DFT results

| Formula | System | Theory | R(Si-Si) in the transition-state geometry, new bond [Å] | Transition-state interatomic distance of the Si–H bond made in the reaction [Å] | R(H-H) in the transition-state geometry, new bond [Å] | TS bond length r(Si–H), shortest of 3 bonds broken in the reaction [Å] | TS bond length r(Si–H), longest of 3 bonds broken in the reaction [Å] | Lower bound on the imaginary mode frequency at the first-order saddle point [cm^-1] |
|---|---|---|---|---|---|---|---|---|
| H-covered Si(001)-2×1 with unrebonded SB steps | reaction Si2H6(g) + H* → Si2H5* + H2(g) (exchange with a surface group; the molecule's Si atom gives one of its own H atoms to the leaving group, and takes the surface's) at a surface Si atom at a step's edge, 4.73 nm² cell | r²SCAN+rVV10 | 3.61 | 2.75 | 1.10 | 1.50 | 1.64 | 881 |